## MoN (P63/mmc, no. 194)
DFT (r2SCAN) results
formation energy from the elements: -0.50 eV per atom
measured: MoN (phase not stated): formation enthalpy -70 kJ/mol, or -0.363 eV/atom